First-principles data

* pyridine adsorbed on bare Cu(110), coverage 0.93 per nm², intact: rev-vdW-DF2 shortest adsorbate–surface N–Cu distance 2.04 Å